{"formula": "rhombohedral K₃As₇", "sg": "R3m", "xc": "GGA-PBE", "formation enthalpy [eV/atom]": -0.33}
{"formula": "monoclinic Cs₂NaBiO₄", "sg": "P2₁/m", "xc": "GGA-PBE", "formation enthalpy [eV/atom]": -1.26}
{"formula": "ScCo2P", "sg": "Fm-3m", "xc": "r2SCAN+rVV10", "formation enthalpy [eV/atom]": -0.51}
{"formula": "orthorhombic NbNS", "sg": "Pmmn", "xc": "r2SCAN+D3", "formation enthalpy [eV/atom]": -1.03}
{"formula": "orthorhombic KCuTiSe₃", "sg": "Cmc2₁", "xc": "r²SCAN", "formation enthalpy [eV/atom]": -1.15}
{"formula": "tetragonal Ir₂MnSn", "sg": "I4/mmm", "xc": "r²SCAN", "formation enthalpy [eV/atom]": -0.33}
{"formula": "rhombohedral MgNi₃Ge₂O₈", "sg": "R3̄m", "xc": "r2SCAN+U", "formation enthalpy [eV/atom]": -1.86}
{"formula": "monoclinic Cr₇Se₉Cl₃", "sg": "Cm", "xc": "r²SCAN", "formation enthalpy [eV/atom]": -0.95}
{"formula": "orthorhombic CoPd₂Se₂", "sg": "Ibam", "xc": "r²SCAN", "formation enthalpy [eV/atom]": -0.25}
{"formula": "triclinic (C₂H₂NCl₃)(Cl₂)", "sg": "P1̄", "xc": "r2SCAN+D4", "formation enthalpy [eV/atom]": -0.17}
{"formula": "orthorhombic Ce₂Au₂ZnGe", "sg": "Pmc2₁", "xc": "r²SCAN", "formation enthalpy [eV/atom]": -0.79}
{"formula": "tetragonal CeTi₂Si₂C", "sg": "P4/mmm", "xc": "GGA-PBE", "formation enthalpy [eV/atom]": -0.76}
{"formula": "orthorhombic CsWOF₅", "sg": "Imm2", "xc": "HSE06+D3", "formation enthalpy [eV/atom]": -2.73}
{"formula": "ThIr2Al2", "sg": "P4/nmm", "xc": "r²SCAN", "formation enthalpy [eV/atom]": -1.00}
{"formula": "monoclinic NiCr₂Se₄", "sg": "C2/m", "xc": "r2SCAN+rVV10", "formation enthalpy [eV/atom]": -0.70}
{"formula": "tetragonal ThSbSe", "sg": "P4/nmm", "xc": "r²SCAN", "formation enthalpy [eV/atom]": -1.45}